Calculated properties

When La2SnO (P4/nmm) is calculated with r²SCAN+D3(BJ), the V/N is 26 Å3/atom.